First-principles data

When Sn15Zn16AgAs24N8 (P1, #1) is calculated with r2SCAN meta-GGA (remark: the magnetic order is undecided), the largest atomic magnetic moment is 0.17 μ_B, the magnetization is 0.00 T and the energy of the lowest non-ferromagnetic order relative to the ferromagnetic state is -3 meV per magnetic atom.
We ran r2SCANh on Mn2SrP2 (I4/mmm, #139) and found that its largest atomic magnetic moment is 3.94 μ_B and its magnetization is 0.00 T.